Computed values

| crystal | case | theory | remark | result |
|---|---|---|---|---|
| m-hafnium dioxide | Pd<sub>Hf</sub> defect, charge -1, spin 1/2, about C1 symmetry, nucleus: O with 1 Pd at 1.97 Å and 2 Hf at 2.05 to 2.07 Å, 1.97 Å from the atom with the most spin | r2SCAN on HSE06 geometries | in a test radical the isotropic part was over 25% off the all-electron value | isotropic ¹⁷O hyperfine coupling a -10.6 MHz; axial ¹⁷O hyperfine coupling b (A∥ = a + 2b) -2.91 MHz |
| periclase (magnesia) | Ga<sub>Mg</sub>-V<sub>O</sub>, charge 0, spin 1/2, about C4v symmetry, nucleus: O with 5 Mg at 2.03 to 2.11 Å and 1 Ga at 2.23 Å, 2.23 Å from the atom with the most spin, mean of 4 alike | PBEsol on HSE06 geometries | - | isotropic ¹⁷O hyperfine coupling a -48.3 MHz; axial ¹⁷O hyperfine coupling b (A∥ = a + 2b) -6.17 MHz; quadrupole coupling eQVzz/h of ¹⁷O -0.51 MHz; net spin on the atom (in its Voronoi cell) 0.042 electrons |